{"compound": "Ta5W4Al intermetallic", "space_group": "P4/mmm", "method": "SevenNet-l3i5 (machine-learned potential)", "single-crystal elastic constant C44 [GPa]": 79.25, "Poisson's ratio (Hill)": 0.388, "polycrystalline P-wave velocity [km s⁻¹]": 4.450, "polycrystalline transverse sound velocity [km s⁻¹]": 1.901, "elastic Debye temperature θD [K]": 249.1}
{"compound": "Mg4Cd3Se5Te2", "space_group": "R3m", "method": "MS-PBEl", "D(E) averaged from about 0.4 eV below to about 0.4 eV above EF [states/eV per atom]": 0.091}
{"compound": "Lu3PdNi2 intermetallic", "space_group": "P4/mmm", "method": "WC", "D(E) averaged from about 0.2 eV below to about 0.2 eV above EF [states/eV per atom]": 0.610}
{"compound": "chalcopyrite silver gallium telluride", "system": "[110] axis strained uniaxially by +0.5%", "method": "HSE06", "average electron effective mass [m_e]": 0.10}
{"compound": "La2Bi2O4I3Br", "space_group": "I4mm", "method": "GW (G0W0 from HSE06)", "calculated Eg^dir [eV]": 3.681}
{"compound": "SnPt2S2Se4", "space_group": "P3m1", "system": "[1-100] axis strained uniaxially by +2.4%", "method": "rev-vdW-DF2", "V/N [Å³/atom]": 21.6}
{"compound": "C8H12", "space_group": "C2/c", "system": "6 GPa", "method": "r2SCAN+D3(BJ)", "lowest zone-center optical phonon frequency (negative if imaginary) [cm^-1]": 111.2}
{"compound": "Pd2Bi intermetallic", "space_group": "Cmc21", "method": "HSE06", "D(E) averaged from about 0.4 eV below to about 0.4 eV above EF [states/eV per atom]": 0.268}
{"compound": "Rh7Ag intermetallic", "space_group": "Fm-3m", "method": "BEEF-vdW", "V/N [Å³/atom]": 14.7}
{"compound": "Nb2ReTe6", "space_group": "C2/m", "method": "TM", "remark": "doubtful: it includes the strain energy of another functional's geometry", "E_form [eV/atom]": -0.35}
{"compound": "GaBiSe4", "space_group": "Cmmm", "method": "TPSS", "V/N [Å³/atom]": 27.7}
{"compound": "Nb8Pt", "space_group": "Fmmm", "method": "r2SCAN", "mass density [g/cc]": 9.851, "mean nearest-neighbour (NN) spacing [angstrom]": 2.814, "lattice parameter a [angstrom]": 4.625, "unit cell dimension b [angstrom]": 9.865, "cell length c [angstrom]": 13.87, "mean Pt-site bond distance (CN = 8) [angstrom]": 2.833}
{"compound": "Mg2Ir3Ga intermetallic", "space_group": "R-3m", "method": "SevenNet-l3i5 (machine-learned potential)", "V/N [Å³/atom]": 16.3}
{"compound": "magnesium zirconium titanium oxide (Mg2ZrTiO6)", "space_group": "R3", "system": "+2.4% biaxial strain parallel to (11-20), zero out-of-plane strain", "method": "HSE06", "calculated energy band gap [eV]": 5.00}
{"compound": "AgPt2CoAl4 intermetallic", "space_group": "Cmmm", "method": "r2SCAN", "E_form [eV/atom]": -0.60}
{"compound": "AgC6F5", "space_group": "Cmcm", "method": "r2SCAN+D3(BJ)", "calculated energy band gap [eV]": 3.15}
{"compound": "MgSiB4", "space_group": "Pmmm", "method": "r2SCAN", "D(E) averaged from about 0.4 eV below to about 0.4 eV above EF [states/eV per atom]": 0.153, "relative energy E_rel (reference: P6/mmm ordering) [meV per atom]": -2.602}
{"compound": "Ta4Nb3 intermetallic", "space_group": "P6/mmm", "method": "r2SCAN", "incompressibility [GPa]": 190}
{"compound": "YPd2Bi intermetallic", "space_group": "Pm-3m", "method": "PBEsol", "E_form [eV/atom]": -0.65}
{"compound": "Sc5RuPd4", "space_group": "P4/mmm", "method": "SevenNet-l3i5 (machine-learned potential)", "lowest zone-center optical phonon frequency (negative if imaginary) [cm^-1]": 38.59}
{"compound": "barium lead hafnium oxide (BaPbHf2O6)", "space_group": "Pmm2", "method": "r2SCAN", "remark": "doubtful", "direction-averaged hole mass mh (harmonic mean) [m_e]": 1.608}
{"compound": "niobium silicide (Nb3Si2)", "space_group": "P4/mbm", "system": "-2% biaxial strain parallel to (110)", "method": "r2SCAN", "out-of-plane strain ε⊥ for the (110) orientation [%]": 1.407}
{"compound": "CoTeCl", "space_group": "P21/m", "method": "r2SCAN+rVV10", "E_form [eV/atom]": -0.51}
{"compound": "CuAsN2", "space_group": "P1", "method": "PET-MAD-S 1.6 (machine-learned potential)", "incompressibility [GPa]": 118}